Computed values

K3Na3Sb2O8 (P2) | r2SCAN (remark: doubtful: it includes the strain energy of another functional's geometry) | energy of mixing from K3SbO4 and Na3SbO4 in the P2/c structure: 51.11 meV/atom
KNa5Sb2O8 (P2) | PBEsol | energy of mixing from K3SbO4 and Na3SbO4 in the P2/c structure: 0.404 meV/atom